First-principles data

Formula & Space group & Case & Method & Remark & Result \\
\hline
monoclinic ZrO2 & P21/c & Ti on Zr's site next to a vacancy of O, charge 0, spin 1, on the O site with 3 Zr at a mean 2.09 Å, about C1 symmetry, nucleus: O with 2 Zr at 2.03 to 2.09 Å and 1 Ti at 2.04 Å, 2.04 Å from the atom with the most spin & r²SCAN on HSE06 geometries & - & quadrupole coupling eQVzz/h of ¹⁷O 0.99 MHz; net spin on the atom (in its Voronoi cell) 0.028 electrons \\
ordered Hf$_{0.5}$Zr$_{0.5}$O$_{2}$ & #7 & sulfur replacing oxygen (S$_{\mathrm{O}}$), polar orthorhombic phase, Hf and Zr in alternate (001) planes, charge +3, spin 1/2, on the O site with 2 Hf and 1 Zr at a mean 2.11 Å, about C1 symmetry, nucleus: O with 2 Hf at 2.01 to 2.14 Å and 2 Zr at 2.23 to 2.33 Å, 4.15 Å from the atom with the most spin & r²SCAN on HSE06 geometries & this charge is never the stable one & quadrupole coupling eQVzz/h of ¹⁷O -1.46 MHz; net spin on the atom (in its Voronoi cell) 0.020 electrons \\
sapphire (alumina) & - & gallium replacing aluminum paired with yttrium replacing aluminum (Ga$_{\mathrm{Al}}$–Y$_{\mathrm{Al}}$), charge -1, spin 1/2, about C1 symmetry, nucleus: O with 3 Al at 1.84 to 1.94 Å and 1 Ga at 1.94 Å, 1.94 Å from the atom with the most spin & r²SCAN on HSE06 geometries & this charge is never the stable one & quadrupole coupling eQVzz/h of ¹⁷O 1.80 MHz; net spin on the atom (in its Voronoi cell) 0.079 electrons \\
cubic Y2O3 & Ia-3 & Ca on Y's site next to Si on Y's site, charge -1, spin 1/2, on the Y site with 6 O at a mean 2.28 Å and the Y site with 6 O at a mean 2.28 Å, about C1 symmetry, nucleus: O with 4 Y at 2.21 to 2.30 Å, 4.18 Å from the atom with the most spin & DD-PBE0 on HSE06 geometries & this charge is never the stable one; the sign means little, as η is near 1 & quadrupole coupling eQVzz/h of ¹⁷O 0.82 MHz \\